Simulation summary

Crystal & Symmetry & System & Theory & Remark & Result \\
\hline
tetragonal Sn3Ge & No. 115 & dilute B_Ge & r2SCAN & with a chemical potential of 0.0 eV for the replaced atom & dissolution energy from the elemental solute 1.48 eV \\
rhombohedral CaBi3O6(12-32) slab & No. 148 & top layer Bi, then Bi and O & r2SCAN & - & surface energy σ 0.43 J/m2 \\
trigonal NiSnTeO6(0001) slab & No. 163 & top layer half a layer of Sn, then 3 O & r²SCAN+U & - & filled surface-state position with respect to the VB maximum 0.48 eV; unoccupied surface-state depth (E_c − E_ss) 0.21 eV; mean tensile surface stress (τ_11 + τ_22)/2 0.6 N/m \\
cubic Cd3BeSe4 & No. 215 & N_Se, in the growth that favours it most & r²SCAN+rVV10 with HSE06 band edges & further charges may be stable & formation energy with the Fermi level at midgap 3.03 eV \\
monoclinic MgZn7O8 & No. 8 & Mg_Zn, site 2a at 0.58 0 0.67, in the growth that favours it most & r²SCAN with HSE06 band edges & - & formation energy with the Fermi level at midgap 0.11 eV \\
SrCa3Sn2 & Pmc21 & (011) surface, ending in CaSn over Sr, from the bulk band edges & r2SCAN & - & ionisation energy 3.20 eV \\
orthorhombic CsTl(001) slab & No. 70 & top layer Cs, then Cs and 2 Tl & r2SCAN & - & calculated electronic band gap of the surface 0.32 eV \\
orthorhombic cobalt phosphoselenide (CoPSe) & No. 61 & (001) surface, top layer Se, then Co & r2SCAN & - & surface energy σ 0.68 J/m2 \\
monoclinic Ca2ScTaO6(010) slab & No. 11 & top layer Ca2O2, then 2 O, from the bulk band edges & HSE06 & - & ionisation energy 5.27 eV \\
rhombohedral Ag6CoF12 & No. 148 & - & r2SCAN & - & magnetization M 0.16 μB/atom \\
triclinic Al17O21N3 & No. 1 & Fe_Al, site 1a at 0.0 1.0 0.51 & r²SCAN with HSE06 band edges & - & number of unpaired electrons (q = +1) 2; number of unpaired electrons (q = 0) 5; number of unpaired electrons (q = -1) 4; number of unpaired electrons (q = -2) 3 \\
rutile tin dioxide & - & migration of the Li interstitial, q = +1 & HSE06 & - & migration energy (E_m) parallel to [0 0 1] 0.15 eV \\